Within PBEsol, Ge-site Br in zinc blende Ge0.5Si0.5 (ordered model, q = +1) (remark: rough, as its electronic state depends on the k-points) is found to have a Br–Si distance to the 4 nearest Si neighbors of 2.71 Å and a longitudinal force constant ΦL(Br–Si) for the 4 Si atoms nearest to Br of 0.3 eV/Å².
C-site Br in 3C-carborundum (space group F-43m) (charge state +3) was studied in r2SCAN, where its Br–Si distance to the 4 nearest Si neighbors equals 2.33 Å and its longitudinal force constant ΦL(Br–Si) for the 4 Si atoms nearest to Br equals 5.5 eV/Å².